Simulation summary

Compound  Space group  Functional  Result
TiGeO₄  #65  r2SCAN  high-frequency dielectric constant ε∞ 5.38; lowest optical phonon frequency ω_opt(Γ) 118 1/cm; highest Γ-point phonon frequency including LO–TO splitting 826 1/cm
ZrCl₃  #12  r2SCAN  high-frequency dielectric constant ε∞ 4.27